Simulation summary

Q: What does HSE06 with independent particles give for Si2BP (I-42d) (wavelength: 213)?
A: The optical absorption coefficient at 213 nm (HSE06 bands) is 210.09 per μm and the ε_∞ (HSE06-IPA) is 9.15.